DFT results

monoclinic ordered Ba0.2Ca0.8Te in C2/m, at a temperature of 300 K; r2SCAN+rVV10; cubic anharmonicity of the forces at classical thermal amplitudes as a percentage of the harmonic term: 19; percent of heat-carrying phonon scattering due to four-phonon processes: 8; coherence contribution to lattice thermal conductivity in percent: 4
tetragonal MoVAlO6 in P4_2nm, at a temperature of 600 K; r2SCAN+U; cubic anharmonicity of the forces at classical thermal amplitudes as a percentage of the harmonic term: 19; percent of heat-carrying phonon scattering due to four-phonon processes: 17; coherence contribution to lattice thermal conductivity in percent: 33